Computed values

Within HSE06, an O atom (bonded to 2 Si at 1.63 Å with an angle of 130°; 5.9 Å into the amorphous SiO2 from the interface) in a stack of amorphous Hf0.5Zr0.5O2 on amorphous SiO2 (remark: one small model of the interface) is found to have an intrinsic-atomic-orbital (IAO) charge of O (ground state) of -0.91 e.
An O atom (bonded to 2 Si at 1.61 to 1.62 Å with an angle of 157°; 4.6 Å into the amorphous SiO2 from the interface) in a stack of SiO2 on Si(001) under 1.5% biaxial tension was studied in HSE06 (remark: one small model of the interface), where its intrinsic-atomic-orbital (IAO) charge of O (ground state) equals -0.92 e.
Within HSE06, an O atom (bonded to 2 Ga at 1.91 to 1.93 Å and 1 Zn at 1.98 Å; 4.2 Å into the amorphous InGa3Zn2O8 from the interface) in a stack of a-Al2O3/a-InGa3Zn2O8 stack (remark: one small model of the interface) is found to have an intrinsic-atomic-orbital (IAO) charge of O (ground state) of -0.97 e.
An O atom (bonded to 1 C at 1.39 Å, 1 Al at 1.99 Å and 1 Ga at 2.18 Å; bonded to the added C; 0.2 Å into the amorphous InGaZnO4 from the interface) at C on O's site with added H (charge +3; 0.3 Å into the amorphous InGaZnO4 from the interface) in a stack of a-Al2O3/a-InGaZnO4 stack was studied in HSE06 (remark: one small model of the interface; includes a wider rearrangement of the stack; atoms move off their sites; a lower structure may be missing), where its intrinsic-atomic-orbital (IAO) charge of O (ground state) equals -0.57 e.
An O atom (bonded to 3 Al at 1.77 to 1.85 Å; 1.1 Å into the amorphous Al2O3 from the interface at the N face (000-1) of Al0.25Ga0.75N) in a stack of Al2O3/Al0.25Ga0.75N(0001) stack was studied in HSE06 (remark: one small model of the interface; the glass has partly ordered), where its intrinsic-atomic-orbital (IAO) charge of O (ground state) equals -0.87 e.
An O atom (bonded to 3 In at 2.11 to 2.18 Å; 3.8 Å into the amorphous In2O3 from the interface) in a stack of a-HfO2/a-In2O3 stack was studied in HSE06 (remark: one small model of the interface), where its intrinsic-atomic-orbital (IAO) charge of O (ground state) equals -0.84 e.
An O atom (bonded to 3 Zr at 2.04 to 2.13 Å; 5.3 Å into the amorphous ZrO2 from the interface) in a stack of amorphous ZrO2 on amorphous SiO2 was studied in HSE06 (remark: one small model of the interface), where its intrinsic-atomic-orbital (IAO) charge of O (ground state) equals -0.79 e.
An O atom (bonded to 2 Si at 1.62 to 1.64 Å with an angle of 123°; 0.4 Å from the defect's centre; 1.4 Å into the amorphous Si4O5N2 from the interface) at an N vacancy (charge 0; spin moment 1 μB; 1.0 Å into the amorphous Si4O5N2 from the interface) in a stack of Si4O5N2 film on the Si(001) substrate was studied in HSE06 (remark: one small model of the interface; atoms move off their sites), where its intrinsic-atomic-orbital (IAO) charge of O (ground state) equals -0.91 e.
Within HSE06, an O atom (bonded to 1 Si at 1.60 Å and 1 Al at 1.76 Å with an angle of 175°; 3.3 Å from the defect's centre; 1.2 Å into the amorphous Al2O3 from the interface) at a Si dangling bond (backed by three Si) (charge +1; 1.0 Å into the Si from the interface) in a stack of Al2O3 film on the Si(001) substrate (remark: one small model of the interface) is found to have an intrinsic-atomic-orbital (IAO) charge of O (ground state) of -0.90 e.
An O atom (bonded to 4 Hf at 2.07 to 2.53 Å; 5.2 Å into the amorphous HfO2 from the interface) in a stack of HfO2 on indium-terminated (001) InAs was studied in HSE06 (remark: one small model of the interface), where its intrinsic-atomic-orbital (IAO) charge of O (ground state) equals -0.79 e.
An O atom (bonded to 2 Si at 1.64 Å with an angle of 144°; 4.1 Å from the defect's centre; 0.1 Å into the Si from the interface) at a Si dangling bond (backed by three Si) (charge 0; spin moment 1 μB; 0.6 Å into the Si from the interface) in a stack of HfSiO4 film on the Si(001) substrate was studied in HSE06 (remark: one small model of the interface), where its intrinsic-atomic-orbital (IAO) charge of O (ground state) equals -0.90 e.
An O atom (bonded to 3 Hf at 2.02 to 2.14 Å; 4.0 Å into the amorphous HfO2 from the interface at the Ga face (0001) of GaN) in a stack of HfO2/GaN(0001) stack was studied in HSE06 (remark: one small model of the interface), where its intrinsic-atomic-orbital (IAO) charge of O (ground state) equals -0.76 e.